Mo4SSe2Te5 [Cm], As substituting for Se (site 2 of 2), 1 in 4
functional: optB88-vdW
remark: doubtful: it includes the strain energy of another functional's geometry
substitutional energy: 1.19 eV

Ta2Co [I4/mcm], Li substituting for Co, 1 in 8
functional: PET-OMat-S (machine-learned potential)
substitutional energy: 2.39 eV

tetragonal YPd₅Al [P4/mmm, No. 123], substitutional silver impurity at the palladium site (Ag_Pd) (12-fold site), 1/20 substitution
functional: PBEsol
substitutional energy: 0.36 eV

trigonal Zr₆PdSn₂ [P31m, No. 157], substitutional indium impurity at the tin site (In_Sn), 1/6 substitution
functional: HSE06
substitutional energy: 0.81 eV

La4SnAsS2 [P2/m], Si substituting for As, 1 in 4
functional: r2SCAN
substitutional energy: 2.26 eV

SC16 gallium(III) arsenide, substitutional scandium impurity at the gallium site (Sc_Ga), 1/16 substitution
functional: HSE06
remark: doubtful: it includes the strain energy of another functional's geometry
substitutional energy: -1.26 eV

tetragonal ordered Mg₀.₅Zn₀.₅Se [I4̄2d, No. 122], substitutional indium impurity at the magnesium site (In_Mg), 1/8 substitution
functional: HSE06
remark: doubtful: it includes the strain energy of another functional's geometry
substitutional energy: 2.71 eV

MoPt2-type WPt₂, substitutional yttrium impurity at the platinum site (Y_Pt), 1/18 substitution
functional: PBEsol
substitutional energy: 1.87 eV